Calculated properties

CaFe2P2, (101) film, about 7 Å thick, with As for the outermost P by DFT (PBE) => magnetic moment 0.33 μ_B/atom
PdCo [#166], (11-20) face, film thickness 8.0 Å by DFT-LDA => magnetic moment 1.10 μ_B/atom
CuCo [#187], (11-20) face, film thickness 4.9 Å by DFT (PBEsol) => magnetic moment 0.87 μ_B/atom
Fe2Sr3O5 [#71], (010) face, film thickness 5.7 Å by DFT (PBEsol) => magnetic moment 0.69 μ_B/atom